Calculations on the Hf2CuSi4 (001) surface (Cmcm, No. 63) (top layer Hf2CuSi4, then Hf2CuSi4) with DFT (r2SCAN) yield a surface energy σ of 1.88 J m-2.
With DFT (r2SCAN), we obtain for the ThMoB4 (110) surface (Cmmm, No. 65) (top layer 2 B, then Th) a surface energy σ of 2.26 J m-2.